{"compound": "CuPt₄Y₂Ge₃", "space_group": "P-4m2, #115", "system": "neutral Pt self-interstitial, 30-atom supercell", "method": "r2SCAN", "largest displacement of a host atom [Å]": 0.623}
{"compound": "BaMnWO6", "space_group": "P312", "system": "neutral Ba interstitial, 27-atom cell", "method": "HSE06", "largest displacement of a host atom [Å]": 2.813}
{"compound": "NbSi₄C₅", "space_group": "I-4m2, #119", "system": "neutral Si on the Nb site, 50-atom supercell", "method": "r2SCAN", "remark": "doubtful: the cells may differ in a second way, such as a distortion that only some of them made, so their differences needn't come from the stated change", "largest displacement of a host atom [Å]": 0.143}
{"compound": "GeSi15", "space_group": "Amm2", "system": "neutral He interstitial, 32-atom cell", "method": "r2SCAN", "largest displacement of a host atom [Å]": 0.042}
{"compound": "Pb3SnSeTe3", "space_group": "Pmm2", "system": "neutral Te interstitial, 32-atom cell", "method": "r2SCAN", "largest displacement of a host atom [Å]": 4.381}
{"compound": "FeWNb₁₄", "space_group": "P4/mmm, #123", "system": "neutral Nb vacancy (site 5 of 5), 32-atom supercell", "method": "r2SCAN", "largest displacement of a host atom [Å]": 0.200}
{"compound": "CuAg₃Ba₄", "space_group": "Pmm2, #25", "system": "neutral C interstitial defect, 32-atom supercell", "method": "r2SCAN", "largest displacement of a host atom [Å]": 0.563}
{"compound": "In₈NiMg₂", "space_group": "P4/mmm, #123", "system": "neutral C interstitial defect, 33-atom supercell", "method": "r2SCAN", "largest displacement of a host atom [Å]": 0.168}
{"compound": "RbBrCl2", "space_group": "P63/mmc", "system": "neutral Kr interstitial, 32-atom cell", "method": "r2SCAN", "largest displacement of a host atom [Å]": 2.296}
{"compound": "YGe2TaO8", "space_group": "I-4m2", "system": "neutral O vacancy (site 1 of 2), 36-atom cell", "method": "r2SCAN", "largest displacement of a host atom [Å]": 0.339}
{"compound": "MnCs₂Se₂", "space_group": "Ibam, #72", "system": "neutral Se self-interstitial, 30-atom supercell", "method": "r2SCAN", "remark": "not the ground state", "largest displacement of a host atom [Å]": 1.573}
{"compound": "Rb₂Li₄SbBi", "space_group": "Pmm2, #25", "system": "neutral Rb self-interstitial, 32-atom supercell", "method": "PBEsol", "largest displacement of a host atom [Å]": 0.886}